PBE run on MnCdZn2O4 in #6, cell parameters taken from MgCdZn2O4 finished: density of states within about 0.2 eV of the Fermi energy = 0.121 states/eV per atom, spin polarization near the Fermi level = 73.20 %, largest on-site spin moment = 4.233 μB
WC run on ordered Nb0.5Ta0.5N in #187 finished: density of states within about 0.2 eV of the Fermi energy = 0.186 states/eV per atom, mean Fermi velocity ⟨vF⟩ = 4.684 10⁵ m/s